Simulation summary

Compound & System & Theory & Wiberg index of the scissile Ga–N bond to the leaving group & Intrinsic atomic orbital (IAO) charge on the Ga center [e] & Leaving-nitrogen IAO charge [e] & Wiberg bond order of the Ga–F bond being formed \\
\hline
transition state 1 in the aqueous-phase Ga–N scission of the GaN model cluster GaF$_2$(H$_2$O)-NHGa(OH)$_2$(H$_2$O) by HF & 3 further explicit waters, etchant at 1 mol/L, a path on which the metal first binds the new group; at this point: Ga-F forms and H transfer & ωB97M-V/SMD//B3LYP-D4 & 0.53 & 1.42 & -0.96 & 0.11 \\